When WZ InAs is calculated with DFT (PBE), the volumetric mass density is 5.318 g/cc, the average nearest-neighbor distance ⟨d_NN⟩ is 2.677 Å, the lattice parameter along the a axis is 4.367 Å, the lattice parameter c is 7.175 Å and the average distance from the As site to its 4 nearest neighbors is 2.680 Å. In the lab, it shows a = 4.274 Å (wurtzite). In the lab, InAs (cubic, F-43m) shows a density of 5.667 g/cm³ (300 K). We ran DFT-LDA on Ni and found that its volumetric mass density is 9.714 g/cc, its average nearest-neighbor distance ⟨d_NN⟩ is 2.421 Å, its lattice parameter along the a axis is 3.424 Å and its average distance from the Ni site to its 12 nearest neighbors is 2.421 Å. Experiment gives it a density of 8.902 g/cm³ (cubic close-packed, 298 K) and a = 3.52 Å (fcc, 298 K). We ran DFT (PBEsol) on NaZnVO4 in Cmcm, No. 63 and found that its volumetric mass density is 4.057 g/cc, its average nearest-neighbor distance ⟨d_NN⟩ is 1.819 Å, its lattice parameter along the a axis is 5.627 Å, its unit cell dimension b is 8.684 Å, its lattice parameter c is 6.811 Å and its average distance from the Zn site to its 2 nearest neighbors is 1.970 Å. When Mg2LaNbO6 in Fm-3m is calculated with DFT (PBEsol), the volumetric mass density is 4.106 g/cc, the average nearest-neighbor distance ⟨d_NN⟩ is 2.200 Å, the lattice parameter along the a axis is 8.476 Å and the average distance from the Mg site to its 12 nearest neighbors is 3.001 Å.